Calculated properties

HSE06 run on interstitial H in amorphous In-Ga-Zn oxide (In:Ga:Zn = 1:2:1), mean over samples, Fermi level at the conduction band minimum, against ½H2 (remark: a learned potential made the glass; not checked against measurements) finished: formation energy at the most stable site in charge state +1 = -0.87 eV, lowest formation energy over sites at charge -1, considering only hydride configurations at -1 = 0.43 eV
HISS run on oxygen vacancy in amorphous indium–gallium oxide (In:Ga atomic ratio 1:1), 180-atom model no. 5, EF = E_CBM, chemical potential from ½O₂ (remark: a learned potential made the glass; not checked against measurements) finished: formation energy at the most stable site in charge state +2 = 3.37 eV, formation energy at the most stable site in charge state 0 = 3.01 eV
DD-PBE0 run on an O vacancy in amorphous In-Ga-Zn oxide (In:Ga:Zn = 2:1:1), 171-atom sample no. 4, Fermi level at the conduction band minimum, against ½O2 (remark: a learned potential made the glass; not checked against measurements; corrected for the glass's own relaxation) finished: formation energy at the most stable site in charge state +2 = 2.52 eV
HSE06 run on O-site vacancy in amorphous quaternary In–Ga–Zn–O, In:Ga:Zn = 4:1:1, 174-atom model no. 1, EF = E_CBM, chemical potential from ½O₂ (remark: a learned potential made the glass; not checked against measurements) finished: formation energy at the most stable site in charge state 0 = 2.42 eV
HSE06 run on interstitial H in loosely packed, low-density amorphous InGaZnO₄ (5.24 g/cm³), 168-atom model no. 6, EF = E_CBM, chemical potential from ½H₂ (remark: a learned potential made the glass; not checked against measurements; corrected for the glass's own relaxation) finished: formation energy at the most stable site in charge state +1 = -0.85 eV
DD-PBE0 run on interstitial H in amorphous In-Ga-Zn-O with an In:Ga:Zn atomic ratio of 1:3:6, 154-atom model no. 8, EF = E_CBM, chemical potential from ½H₂ (remark: a learned potential made the glass; not checked against measurements; includes a lasting rearrangement of the glass) finished: formation energy E_f at the most favorable site for OH with two neighboring trapped electrons at charge -1 = -0.20 eV
r2SCAN run on an O vacancy in amorphous In-Ga oxide (In:Ga = 2:1), 180-atom sample no. 6, Fermi level at the conduction band minimum, against ½O2 (remark: a learned potential made the glass; not checked against measurements; corrected for the glass's own relaxation) finished: formation energy at the most stable site in charge state +2 = 1.26 eV
HSE06 run on interstitial H in amorphous In-Zn oxide (In:Zn = 2:1), 168-atom sample no. 1, Fermi level at the conduction band minimum, against ½H2 (remark: a learned potential made the glass; not checked against measurements; includes a lasting rearrangement of the glass) finished: formation energy E_f at the most favorable site for OH with two neighboring trapped electrons at charge -1 = -0.27 eV
r2SCAN run on interstitial H in amorphous In-Ga-Zn-O with an In:Ga:Zn atomic ratio of 2:1:2, 161-atom model no. 2, EF = E_CBM, chemical potential from ½H₂ (remark: a learned potential made the glass; not checked against measurements; includes a lasting rearrangement of the glass) finished: formation energy E_f at the most favorable site for OH with two neighboring trapped electrons at charge -1 = 0.57 eV
r2SCAN run on interstitial H in amorphous Ga-Zn oxide (Ga:Zn = 1:2), 156-atom sample no. 5, Fermi level at the conduction band minimum, against ½H2 (remark: a learned potential made the glass; not checked against measurements; includes a lasting rearrangement of the glass) finished: formation energy E_f at the most favorable site for OH with two neighboring trapped electrons at charge -1 = -0.26 eV
HSE06 (relaxed in HSE06) run on an O vacancy in amorphous In-Ga oxide (In:Ga = 1:5), 180-atom sample no. 3, Fermi level at the conduction band minimum, against ½O2 (remark: a learned potential made the glass; not checked against measurements) finished: formation energy at the most stable site in charge state +2 = 2.64 eV, formation energy at the most stable site in charge state 0 = 2.76 eV
r2SCAN run on hydrogen interstitial (H_i) in amorphous Ga-Zn oxide with Ga:Zn = 2:1, 168-atom model no. 8, EF = E_CBM, chemical potential from ½H₂ (remark: a learned potential made the glass; not checked against measurements) finished: formation energy at the most stable site in charge state +1 = -0.48 eV, lowest formation energy over sites at charge -1, considering only hydride configurations at -1 = 0.14 eV